According to r2SCAN-D4//ωB97X-D3(BJ), the gas-phase dissociative electron attachment e⁻ + 1,4-C6H4F2 → C6H4F (SMILES Fc1cc[c]cc1) + F⁻ (parent molecule: 1,4-difluorobenzene) (remark: not checked against measurements) has a 0 K thermochemical threshold energy of 2.01 eV.